Within HSE06, Mg2Cd2HgSeTe4 (#8) (-2% isotropic strain within the (010) plane) is found to have a computed minimum direct band gap of 1.571 eV, a strain energy of 5.540 meV atom⁻¹ and a mean in-plane stress (negative in compression) of -1.326 GPa.